At the r2SCAN level, Ba3Sc2P4O16 in P2_1/c shows a modulus of rigidity (G) of 39.4 GPa, a modulus of elasticity in tension of 96.2 GPa, a transverse contraction ratio of 0.22, a crystallographic density D_x of 4.11 g cm⁻³, an incompressibility K of 53.4 GPa and an A^U of 1.3.